Simulation summary

Compound & Symmetry & System & Functional & Remark & Result \\
\hline
diamond cubic elemental silicon & Fd-3m, no. 227 & Zn(Si)–B(Si) complex, net spin 0 μB at charge -1 and 1 μB at charge -2 & DD-r2SCAN & the pair isn't bound at some charges; such values missed their lab check & reorganization energy in charge state -1, from the optimized geometry of charge state -2 0.23 eV; HR factor, q = -1, starting at the q = -2 geometry 17; effective phonon energy ħΩ in charge state -1, along the -1/-2 configuration coordinate 14 meV; reorganization energy in charge state -2, from the optimized geometry of charge state -1 0.26 eV; HR factor, q = -2, starting at the q = -1 geometry 15; effective phonon energy ħΩ in charge state -2, along the -1/-2 configuration coordinate 17 meV \\
monoclinic gallium sesquioxide & - & C(i), net spin 1 μB at charge +3 and 0 μB at charge +2, in a metastable form at charge +3 & r2SCAN & one charge is never the lowest (negative U); from an extrapolated curve; such values missed their lab check & reorganization energy in charge state +3, from the optimized geometry of charge state +2 1.47 eV \\